Calculations on V$_3$CrIr$_4$ in Cmmm, #65 with r2SCAN meta-GGA yield a C11 of 375 GPa, a C12 of 193 GPa, a C13 of 234 GPa, a C22 of 378 GPa, a C23 of 192 GPa and a C33 of 356 GPa.

With r²SCAN+SOC, we obtain for C$_{14}$H$_{12}$N$_4$ in P$\bar{1}$, #2 a spin-orbit-induced spin splitting in the valence band of 0.00 meV, a VB spin-splitting coefficient α of 0.00 eV Å, a spin-orbit-induced spin splitting in the conduction band of 0.00 meV and a spin-splitting strength α in the conduction band of 0.00 eV Å.

Calculations on LaSn$_4$ in Imma, #74 with r2SCAN meta-GGA yield a σ$_{abs}$/V for a small spherical nanoparticle in water at λ = 400–700 nm of 12 μm²/μm³ and a σ$_{abs}$/V for a small spherical nanoparticle in water at λ = 700–1350 nm of 2.6 μm²/μm³.

With r2SCAN meta-GGA, we obtain for YPt$_4$Zn$_2$Al in R$\bar{3}$m, #166 a Fermi-level density of states g(E$_F$) in the presence of SOC of 0.38 per eV per atom and a cohesive energy with SOC of 4.77 eV per atom.